Simulation summary

CNNb2 [P3m1], biaxial ε∥ = -1.5%, (0001) plane by DFT (PBEsol) → length of lattice vector a 3.217 angstrom, c-axis lattice parameter 5.889 angstrom, volumetric mass density 6.663 g/cc, avg. NN distance rNN 2.015 angstrom, d_min(Nb–first shell) 2.011 angstrom, first-shell Nb bond distance (max.) 2.083 angstrom